SrCaO₄ in P2/c, #13 by DFT (r2SCAN) → effective mass of electrons 1.14 m0
SrPtO₃ in Cmcm, #63 by DFT (PBEsol) → formation enthalpy -1.61 eV/atom